Computed values

When CaScBi (I4/mmm) is calculated with r²SCAN, the mass density is 5.62 g/cm3, the energy above the convex hull of competing phases is -6 meV atom⁻¹, the cohesive energy E_c is 3.62 eV atom⁻¹ and the DOS(E_F) is 0.46 per eV per atom.
We ran HSE on orthorhombic Ca23NiGe4O32 (Cmmm, No. 65) and found that its mass density is 3.61 g/cm3 and its energy above the convex hull of competing phases is 82 meV atom⁻¹.
When cubic CaAuBi is calculated with r²SCAN, the mass density is 8.99 g/cm3, the energy above the convex hull of competing phases is -102 meV atom⁻¹, the cohesive energy E_c is 3.41 eV atom⁻¹ and the DOS(E_F) is 0.09 per eV per atom.
When Rh3Pb2S2 (R-3m) is calculated with r²SCAN, the mass density is 9.82 g/cm3, the energy above the convex hull of competing phases is -53 meV atom⁻¹, the cohesive energy E_c is 4.45 eV atom⁻¹ and the DOS(E_F) is 0.50 per eV per atom. Experimentally, it has a density of 10.01 g/cm³ (rhombohedral, directly measured).